Simulation summary

crystal; space group; system; functional; remark; result
Ga₄TeSe₃; P3m1; -2.4% uniaxial strain along [11-20]; SevenNet-l3i5+D3(BJ) (machine-learned potential); -; volume per atom 26.0 Å^3/atom
CSi₇; P3m1; at 3 GPa; DFT (LDA); -; volume per atom 16.8 Å^3/atom
NaZnP; P4/nmm; +3% uniaxial strain along [001], other dimensions held; DFT-PBEsol; without LO-TO splitting; highest optical phonon frequency at Γ 286 cm-1
Zr₂AlC MAX phase; P6₃/mmc; +1% uniaxial strain along [0001]; DFT-PBEsol; -; volume per atom 17.1 Å^3/atom